1. Al3 Pt2 in No. 139: r2SCAN density of states within about 0.2 eV of the Fermi energy 0.226 states/eV per atom
2. Al2 As2 In1 P1 in No. 119: PBEsol single-crystal elastic constant C13 54.76 GPa, single-crystal elastic constant C33 99.73 GPa, single-crystal elastic constant C44 45.99 GPa, ν_H 0.284, theoretical Vickers hardness (H_v, empirical model) 5.393 GPa, speed of sound (longitudinal, polycrystalline) 5.380 km/s
3. Cu2 Ni1 Sn4 in No. 12: r2SCAN formation enthalpy -0.02 eV atom⁻¹
4. ScCdGa in P-6m2: PET-OMat-S (machine-learned potential) single-crystal elastic constant C44 44.65 GPa, ν_H 0.269, speed of sound (longitudinal, polycrystalline) 4.429 km/s, polycrystalline transverse sound velocity 2.489 km/s, Debye temperature from elastic constants 303.5 K
5. I4 Na2 Pb1 in No. 65: r2SCAN+D3(BJ) atomic volume 37.6 Å³/atom
6. CuNiO2 in C2/m, -0.5% biaxial strain in the (001) plane: LDA density of states within about 0.2 eV of the Fermi energy 0.366 states/eV per atom, average Fermi velocity 2.354 10⁵ m/s, DOS spin polarization near E_F 51.57 %, maximum site-projected spin moment 0.997 μ_B
7. Li1 Ni1 Zn5 in No. 123: mBEEF calculated energy gap 0.00 eV
8. P3 W2 in No. 187: PET-MAD-S 1.6 (machine-learned potential) Voigt–Reuss–Hill shear modulus 110.5 GPa, VRH-averaged elastic modulus E 277.4 GPa, single-crystal elastic constant C11 290.9 GPa, single-crystal elastic constant C12 76.70 GPa, single-crystal elastic constant C13 147.0 GPa, single-crystal elastic constant C33 462.8 GPa
9. TiAg2 in P4/nmm: PBEsol bulk elastic modulus 119 GPa
10. Ge1 La4 P1 in No. 123: LDA formation enthalpy -0.77 eV atom⁻¹
11. As1 La1 O1 Pt1 in No. 129: PBEsol calculated energy gap 0.00 eV
12. Mo1 Nb1 P3 V1 in No. 146: PBEsol density of states within about 0.2 eV of the Fermi energy 0.488 states/eV per atom
13. AlPS2TeSe in P1, 1 + 1 superlattice: r2SCAN mean Te–neighbor distance (2 nearest neighbors) 2.536 Å
14. Al1 Co1 Cu1 Ti1 in No. 47: PET-OMat-S (machine-learned potential) formation enthalpy -0.33 eV atom⁻¹
15. InGa2B2P5 in R3m: PET-MAD-S 1.6 (machine-learned potential) single-crystal elastic constant C44 56.52 GPa, ν_H 0.241, theoretical Vickers hardness (H_v, empirical model) 9.010 GPa, speed of sound (longitudinal, polycrystalline) 6.555 km/s, polycrystalline transverse sound velocity 3.831 km/s, Debye temperature from elastic constants 486.4 K
16. ordered In0.25Ga0.25Al0.5As0.25P0.25Sb0.5 in No. 1: MACE-MPA-0 (machine-learned potential) atomic volume 27.1 Å³/atom